Computed values

Crystal  Case  Method  Remark  Result
substrate-free HfO2 film with a thickness of 6 cation layers, cut parallel to the (100) plane of the polar Pca21 crystal  P ∥ c, bare 1×2 surface cell (51 Å²), 1 Zr_Hf in the outermost cation layer  one-shot HSE06 on r2SCAN+rVV10 orbitals and geometries  not checked against measurements; the k-mesh can miss a band edge  E_vac − E_VBM at the surface closest to the dopants 8.39 eV; ionization potential on the side away from the dopants 8.44 eV; EA (surface nearest the dopants) 2.95 eV; electron affinity χ on the far side of the film 3.01 eV; computed energy gap (counting any surface states) 5.44 eV
a free-standing (101) film of 6 cation layers cut from tetragonal (P42/nmc) ZrO2  indexed on a 3.6 × 3.6 × 5.2 Å cell, with 2 H2O taken up on each face per 45 Å² cell  r2SCAN+rVV10  the same calculation in HSE06 missed its lab check; sensitive to the arrangement of H; the k-mesh can miss a band edge  ionization energy from the bulk VBM averaged over both surfaces 6.98 eV